PBEsol predicts that Nb2BP (P6_3/mmc, No. 194) has a bulk modulus B0 of 220 GPa. r2SCAN gives ordered Cs1.5Rb0.5NiO2 (Amm2, No. 38) a highest zone-center phonon frequency of the computed cell of 847.7 cm⁻¹, a max. atomic spin moment ms of 1.314 μB and a Cs2NiO2–Rb2NiO2 mixing energy (I4/mmm endmembers as reference) of 7.065 meV atom⁻¹. PBEsol gives In4GaAsSb4 (Imm2) a bulk modulus B0 of 46 GPa. PBEsol gives Ti3PbB (Pm-3m, No. 221) a Poisson's ratio νH in the Hill approximation of 0.242, an isotropic aggregate VP of 5.691 km/s, a polycrystalline shear wave velocity of 3.320 km/s and an elastic Debye temperature θD of 435.7 K. LDA predicts that BaLa2Ru (R3m, No. 160) has a DOS near EF (about ±0.2 eV) of 0.703 states/eV per atom. HSE06 predicts that WCu4Al3 (I4/mmm) has a DOS near EF (about ±0.2 eV) of 0.246 states/eV per atom. MACE-MPA-0 (machine-learned potential) gives CoNiAg4 (P4/mmm, No. 123) a C44 of 55.83 GPa, a Poisson's ratio νH in the Hill approximation of 0.336, an isotropic aggregate VP of 4.035 km/s, a polycrystalline shear wave velocity of 2.006 km/s and an elastic Debye temperature θD of 267.8 K. HISS+SOC predicts that rock-salt HfC (Fm-3m) (+3% biaxial strain in the (111) plane, other dimensions held) has a DOS near EF (about ±0.2 eV) of 0.091 states/eV per atom, a total energy per atom referenced to zero strain of 42.66 meV atom⁻¹ and a mean in-plane normal stress in the tension-positive convention of 17.33 GPa.